DFT results

r2SCAN shifted to the HSE06 gap predicts that rhombohedral RbBiSe2O8 [R-3] has a long-wavelength index of refraction of 1.81, an ε∞ of 3.27, a real part of the complex refractive index at 589 nm of 1.84, an optical anisotropy Δn in the long-wavelength limit of 0.023, a Δn(589 nm) of 0.024 and a V-number of 31.